{"compound": "half-Heusler LiGaSi", "method": "PET-OMat-S (machine-learned potential)", "G_Hill [GPa]": 47.36, "E_VRH [GPa]": 113.6, "C11 [GPa]": 111.6, "C12 [GPa]": 38.67, "C44 [GPa]": 56.43, "Poisson's ratio from the Hill-averaged bulk and shear moduli": 0.199}
{"compound": "In₃Al₂As₂P₃", "space_group": "Cm, No. 8", "method": "SevenNet-0 (machine-learned potential)", "G_Hill [GPa]": 27.11, "E_VRH [GPa]": 70.87, "largest normal-mode wavenumber at the simulation cell's Brillouin-zone center [cm^-1]": 377.1, "E_mix (ref. In₃Al₂As₅ and In₃Al₂P₅, both Imm2) [meV per atom]": 4.239, "Poisson's ratio from the Hill-averaged bulk and shear moduli": 0.307, "Vickers hardness (empirical model) [GPa]": 4.094}
{"compound": "ScSi₂TaO₈", "space_group": "I4̄m2, No. 119", "method": "SevenNet-0 (machine-learned potential)", "G_Hill [GPa]": 93.90, "E_VRH [GPa]": 245.7, "C11 [GPa]": 378.2, "C12 [GPa]": 84.31, "C13 [GPa]": 145.1, "C33 [GPa]": 434.2}
{"compound": "Ta2NbGe6", "space_group": "C222", "method": "PET-MAD-S 1.6 (machine-learned potential)", "G_Hill [GPa]": 115.6, "E_VRH [GPa]": 271.9}